At the r²SCAN level, BaInSi [Imma] shows a resistivity times mean free path along worst axis of 46.1 ×10⁻¹⁶ Ω m².
At the r²SCAN level, Cu2Au3Al2 [C2/m] shows a resistivity times mean free path along worst axis of 12.4 ×10⁻¹⁶ Ω m².
According to r²SCAN, Sc3Ni7B2 [P63/mmc] has a resistivity times mean free path along worst axis of 20.6 ×10⁻¹⁶ Ω m².
According to r²SCAN, YRh3 [R-3m] has a resistivity times mean free path along worst axis of 13.4 ×10⁻¹⁶ Ω m².